DFT results

crystal  space group  case  method  remark  result
Cs4Mn2PdF12  I4_1/amd, no. 141  -  r2SCAN+U  -  rms atomic displacement of cesium per Cartesian direction at 298 K 0.140 angstrom; rms atomic displacement of manganese per Cartesian direction at 298 K 0.117 angstrom; rms atomic displacement of palladium per Cartesian direction at 298 K 0.101 angstrom; rms atomic displacement of fluorine per Cartesian direction at 298 K 0.149 angstrom
Y2CuP2O  C2/m, no. 12  T/K = 300  DFT (r2SCAN)  -  median mean free path of heat-carrying phonons 40 nm; v_median of heat-carrying phonons 2.9 km/s; median τ_ph (heat carriers) 12 ps
YAu2  I4/mmm, no. 139  -  DFT (r2SCAN)  without LO-TO splitting  ω_max(Γ) 166 cm^-1
Y2Mo2O7  I4_1/a, no. 88  -  r2SCAN+U  -  upper limit of the phonon spectrum 754 cm^-1; first moment of the normalized phonon density of states 342 cm^-1; Debye characteristic temperature from the first moment of the phonon spectrum 657 K; largest frequency gap in the phonon band structure 55 cm^-1; ZPE 63.7 meV atom⁻¹; c_v at 298 K 0.444 kJ/(kg K)